{"compound": "aqueous cleavage of the Ti-N bond of Ti(OH)3-NHTi(OH)3 (a cluster model of the oxidised surface of a nitride of Ti) by HO2⁻ (keeping its O-O bond)", "system": "extra explicit waters: 3, etchant: 1 M, path: new group binds to the metal first", "method": "ωB97M-V/C-PCM//B3LYP-D4", "remark": "this method missed its lab check; includes the metal's uptake of water; the metal may hold too few waters; forms with a further bridge, which can be much lower, were left out", "ΔG of the product complex vs. separated reactants (25 °C) [kJ/mol]": -148.0}